Formula & Symmetry & Case & Theory & Remark & Surface energy γ [J/m2] \\
\hline
orthorhombic ordered Ta₀.₇₅Nb₀.₂₅N(100) slab & Imm2, no. 44 & 5.9 Å slab & DFT (r2SCAN) & doubtful: it includes the strain energy of another functional's geometry & 3.33 \\
cubic AlPd₄(001) slab & P2₁3, no. 198 & 9.9 Å slab & hybrid DFT (HSE06) & doubtful: it includes the strain energy of another functional's geometry & 1.53 \\
tetragonal Rh₂YB₂C(100) slab & I4/mmm, no. 139 & 7.5 Å slab & r2SCAN+SOC & doubtful: it includes the strain energy of another functional's geometry & 2.01 \\
MgAu2Sn & Fm-3m & (110) surface, 7.1 Å film & MACE-MPA-0 (machine-learned potential) & - & 0.43 \\
tetragonal Nb₂ScSi₂(100) slab & P4/mbm, no. 127 & 10.3 Å slab & BEEF-vdW & doubtful: it includes the strain energy of another functional's geometry & 2.65 \\
tetragonal ZnNiPt₂(100) slab & I4/mmm, no. 139 & 3.9 Å slab & TM & doubtful: it includes the strain energy of another functional's geometry & 2.35 \\
FeCo3Ni2 & P3m1 & (11-20) surface, 4.9 Å film & SevenNet-0 (machine-learned potential) & - & 2.19 \\
tetragonal VTi₂CN₂(001) slab & I4/mmm, no. 139 & 12.7 Å slab & SevenNet-0 (machine-learned potential) & - & 1.21 \\
tetragonal Sn₂Ta(101) slab & I4/mcm, no. 140 & 8.6 Å slab & DFT-PBEsol & - & 1.25 \\
orthorhombic ordered Hg₀.₅Zn₀.₅Se(100) slab & Pna2₁, no. 33 & 10.7 Å slab & hybrid DFT (HSE06) & - & 0.21 \\
TaNb2WC4 & R3m & (11-20) surface, 7.8 Å film & DFT-PBEsol & - & 3.29 \\
YSeO3F & P21/c & (001) surface, 7.0 Å film & hybrid DFT (HSE06) & - & 0.44 \\
tetragonal Cu₄PdPt₅(110) slab & P4/mmm, no. 123 & 3.9 Å slab & DFT-PBEsol & - & 2.21 \\
monoclinic Sn₃CuNi₃(010) slab & Cm, no. 8 & 8.1 Å slab & DFT-PBEsol & - & 1.23 \\
tetragonal AgScTe₂(001) slab & P4̄2₁m, no. 113 & 13.7 Å slab & DFT (LDA) & doubtful: it includes the strain energy of another functional's geometry & 0.43 \\
orthorhombic germanium dioxide (GeO₂) & Pnma, no. 62 & (100) slab, 4.8 Å slab & PBEsol+D3 & doubtful: it includes the strain energy of another functional's geometry & 1.00 \\
tetragonal CuRh(100) slab & I4₁/amd, no. 141 & 11.1 Å slab & HSE12 & doubtful: it includes the strain energy of another functional's geometry & 1.93 \\
monoclinic ordered MoSi₀.₅Ge₁.₅(010) slab & Cm, no. 8 & 9.8 Å slab & r2SCAN+D3(BJ) & doubtful: it includes the strain energy of another functional's geometry & 2.64 \\
Hf2NbVN4 & Cm & (010) surface, 4.7 Å film & DFT-PBEsol & - & 2.82 \\
TeO2 & Fdd2 & (100) surface, 9.7 Å film & hybrid DFT (HSE06) & - & 0.57 \\
Cd4ZnSeTe4 & I-4m2 & (100) surface, 9.0 Å film & PBEsol+U & doubtful: it includes the strain energy of another functional's geometry & 0.28 \\
PdAu4Ag3 & I4/mmm & (100) surface, 4.0 Å film & hybrid DFT (HSE06) & doubtful: it includes the strain energy of another functional's geometry & 1.01 \\
orthorhombic LiCs₂Sb(010) slab & Cmcm, no. 63 & 21.8 Å slab & DFT-PBEsol & - & 0.43 \\
Zr2TiN2 & C2/m & (100) surface, 9.2 Å film & optB88-vdW & doubtful: it includes the strain energy of another functional's geometry & 2.78 \\